Computed values

optB88-vdW gives neutral Va_W (site 1 of 2) in W₂TiSi₂C₅ in P3m1, trigonal (supercell size: 40 atoms, reference: pure elements) (remark: doubtful: it includes the strain energy of another functional's geometry) a formation energy of 2.20 eV.
GGA-PBEsol predicts that ordered Cs₀.₂₅K₀.₇₅Au in Im3̄m, cubic has a volume of 31.2 A^3/atom.
TM predicts that Ta substituting for Ti in TiMo2Al8 in Cm (1 in 5) has a DOS near E_F (about ±0.4 eV) of 0.412 states/eV per atom.
r²SCAN gives neutral Va_Cu in ScCuB in Cmcm, orthorhombic (supercell of 30 atoms) a mean radial displacement of the defect's first coordination shell (positive outward) of 0.013 Å and a maximum change in position of a host atom of 0.106 Å.
rVV10 gives a freestanding sheet of GeSe in R3̄m, rhombohedral (1 monolayer) (remark: doubtful) a hole effective mass m_h* harmonically averaged over directions of 1.809 m_e.
GGA-PBEsol predicts that the ordered Hg₀.₆Zn₀.₄Te(1 0 0) surface in I4̄m2, tetragonal (6.7 Å thick film) has an ionization energy of 4.93 eV.
HSE predicts that the (11-20) surface of TaWMo2C4 in P3m1 (7.3 Å film) has an E_vac − E_F of 4.27 eV.
HSE predicts that the Sc₃Rh₄Cu(101̄0) surface in R3̄m, rhombohedral (5.1 Å thick film) (remark: doubtful: it includes the strain energy of another functional's geometry) has an E_surf of 1.96 J m⁻².